Within DFT-HSE06, P substituting for N in Zr5Ge3N [P63/mcm] (1 in 4) is found to have an electronic DOS in a window of about ±0.4 eV centered on the Fermi energy of 0.340 states/eV per atom. Within DFT-PBEsol, As substituting for Sn in Pt2Zn3Sn2 [P63/mmc] (1 in 12) is found to have an electronic DOS in a window of about ±0.4 eV centered on the Fermi energy of 0.273 states/eV per atom. Within HSE03, a B_N center in hexagonal titanium zinc indium nitride Ti4ZnInN2 [P-6m2] (1 in 8) is found to have an electronic DOS in a window of about ±0.4 eV centered on the Fermi energy of 0.348 states/eV per atom. Within DFT-HSE06, cubic quadruple perovskite CaMn7O12 (remark: not the ground state) is found to have an electronic DOS in a window of about ±0.4 eV centered on the Fermi energy of 0.099 states/eV per atom, a near-EF spin polarization of 100 % and a largest on-site spin moment of 3.606 μ_B. Within HSEsol, La2Au3CuAl4 [P-4m2] is found to have an electronic DOS in a window of about ±0.4 eV centered on the Fermi energy of 0.430 states/eV per atom. Within rMS-RPBEl, a Pb_In center in trigonal palladium indium sulfide Pd2InS3 [P-3m1] (1 in 6) is found to have an electronic DOS in a window of about ±0.4 eV centered on the Fermi energy of 0.429 states/eV per atom. A Nb_Ta center (site 1 of 2) in hexagonal tantalum aluminum boride Ta4AlB10 [P6/mmm] (8.33% Nb) was studied in DFT (LDA), where its electronic DOS in a window of about ±0.4 eV centered on the Fermi energy equals 0.251 states/eV per atom. A Lu_Y center in tetragonal yttrium iridium palladium carbide Y2IrPdC [P4/mmm] (1 in 12) was studied in DFT-PBEsol, where its electronic DOS in a window of about ±0.4 eV centered on the Fermi energy equals 0.418 states/eV per atom. Within rev-vdW-DF2, a Ta_Ti center (next to 4 Cu and 4 Ru) in orthorhombic Ti-Ru-Cu compound Ti4Ru3Cu [Pmmm] (1 in 16) is found to have an electronic DOS in a window of about ±0.4 eV centered on the Fermi energy of 0.580 states/eV per atom. P substituting for As in Zr6FeAs2 [P-62m] (1 in 6) was studied in DFT-PBEsol, where its electronic DOS in a window of about ±0.4 eV centered on the Fermi energy equals 0.887 states/eV per atom. hexagonal hafnium silicide Hf5Si3 [P63/mcm] was studied in DFT-r2SCAN, where its electronic DOS in a window of about ±0.4 eV centered on the Fermi energy equals 0.439 states/eV per atom. Within DFT-HSE06, a V_Ti^0 center (site 3 of 3) in rhombohedral titanium gallium nitride Ti5Ga2N3 [R-3m] (40-atom cell) is found to have an electronic DOS in a window of about ±0.4 eV centered on the Fermi energy of 0.311 states/eV per atom. orthorhombic In2Al2NAs3 [Pmm2] was studied in TM, where its electronic DOS in a window of about ±0.4 eV centered on the Fermi energy equals 0.062 states/eV per atom. A N_O center in rhombohedral hafnium zirconium oxide HfZr3O [R-3m] (1 in 7) was studied in HSE12, where its electronic DOS in a window of about ±0.4 eV centered on the Fermi energy equals 0.528 states/eV per atom. A Sc_Pd^0 center in cubic Sc-Pd-Ag compound Sc2PdAg [Fm-3m] (32-atom cell) was studied in LDA (VWN), where its electronic DOS in a window of about ±0.4 eV centered on the Fermi energy equals 0.969 states/eV per atom. Within DFT-PBEsol, a Fe_Al^0 center in orthorhombic iron palladium aluminum boride Fe2PdAl2B2 [Cmmm] (35-atom cell) is found to have an electronic DOS in a window of about ±0.4 eV centered on the Fermi energy of 0.516 states/eV per atom, a near-EF spin polarization of -13.85 %, a total spin magnetic moment of the cell of 13.11 μ_B and a largest on-site spin moment of 2.530 μ_B. Within DFT-HSE06, a Cd_In center (4-fold site) in tetragonal indium sulfide In5S8 [I-4m2] (1 in 10) is found to have an electronic DOS in a window of about ±0.4 eV centered on the Fermi energy of 0.746 states/eV per atom. rhombohedral Nb-Ru-Ga compound Nb3Ru4Ga [R-3m] was studied in LAK, where its electronic DOS in a window of about ±0.4 eV centered on the Fermi energy equals 0.887 states/eV per atom. A Ge_Sn^0 center in tetragonal Sn2SiGe3 [I-4m2] (30-atom cell) was studied in optPBE-vdW, where its electronic DOS in a window of about ±0.4 eV centered on the Fermi energy equals 0.059 states/eV per atom. Within r²SCAN+SOC, MgScPt4Si2 [Amm2] is found to have an electronic DOS in a window of about ±0.4 eV centered on the Fermi energy of 0.286 states/eV per atom. Within DFT-HSE06, a V_Ti^0 center in tetragonal Ti2MnIr2CoAl2 [P-4m2] (32-atom cell) is found to have an electronic DOS in a window of about ±0.4 eV centered on the Fermi energy of 0.200 states/eV per atom, a near-EF spin polarization of 87.50 %, a total spin magnetic moment of the cell of 20 μ_B and a largest on-site spin moment of 4.090 μ_B. Within MGGAC, a neutral C vacancy in Nb2V2CN3 [P3m1] (32-atom cell) is found to have an electronic DOS in a window of about ±0.4 eV centered on the Fermi energy of 0.407 states/eV per atom. Within optB88-vdW, a neutral H interstitial in Ba3Pd4Au4 [I-42m] (33-atom cell) is found to have an electronic DOS in a window of about ±0.4 eV centered on the Fermi energy of 0.222 states/eV per atom. A V_In^0 center in tetragonal scandium indium sulfide Sc2InS4 [I41/amd] (28-atom cell) was studied in DFT-r2SCAN, where its electronic DOS in a window of about ±0.4 eV centered on the Fermi energy equals 0.183 states/eV per atom. A V_Te^0 center in trigonal iridium palladium telluride IrPd2Te6 [P-31m] (27-atom cell) was studied in HISS, where its electronic DOS in a window of about ±0.4 eV centered on the Fermi energy equals 0.302 states/eV per atom. Within r²SCAN+rVV10, a v_Al^0 center in orthorhombic V-Al compound V7Al [Cmmm] (32-atom cell) is found to have an electronic DOS in a window of about ±0.4 eV centered on the Fermi energy of 1.190 states/eV per atom. trigonal silver bismuth oxide Ag5Bi2O6 [P-31m] was studied in DFT-r2SCAN, where its electronic DOS in a window of about ±0.4 eV centered on the Fermi energy equals 0.259 states/eV per atom. A Co_Al center (next to 8 Al and 4 Ti) in r-TiAl2 (1 in 16) was studied in DFT-HSE06, where its electronic DOS in a window of about ±0.4 eV centered on the Fermi energy equals 0.342 states/eV per atom. Within DFT-HSE06, a neutral N interstitial in Hf3CuZn8 [Cm] (36-atom cell) is found to have an electronic DOS in a window of about ±0.4 eV centered on the Fermi energy of 0.403 states/eV per atom. orthorhombic barium palladium arsenide Ba2Pd3As3 [Immm] was studied in DFT-r2SCAN, where its electronic DOS in a window of about ±0.4 eV centered on the Fermi energy equals 0.334 states/eV per atom. Within DFT-PBEsol, orthorhombic Ni-Cu-Au compound Ni5Cu2Au2 [Immm] is found to have an electronic DOS in a window of about ±0.4 eV centered on the Fermi energy of 1.442 states/eV per atom, a near-EF spin polarization of -36.13 %, a largest on-site spin moment of 0.370 μ_B and a ΔH_mix relative to Ni5Cu4 (I4/mmm) and Ni5Au4 (I4/mmm) of -1.314 meV atom⁻¹. Within DFT-r2SCAN, triclinic calcium cobalt gallium germanide Ca2Co4Ga5Ge [P1] (far pair) is found to have an electronic DOS in a window of about ±0.4 eV centered on the Fermi energy of 0.596 states/eV per atom and an energy change ΔE on forming the pair from isolated defects of -0.158 eV.